Calculated properties

| Compound | System | Functional | Remark | Height of the crossing point above the initial-state minimum in the configuration coordinate diagram, hole capture at q = -2 [eV] |
|---|---|---|---|---|
| β-Ga2O3 | K atom occupying a Ga lattice site, Ga site type: 6 × O at mean 2.00 Å, spin polarization 1 μB at q = -1 and 0 μB at q = -2 | HSE | one charge is never the lowest (negative U); the carrier changes its orbital on the way; the host also self-traps holes; from an extrapolated curve; such barriers missed their lab check, and real ones can be far lower | 0.08 |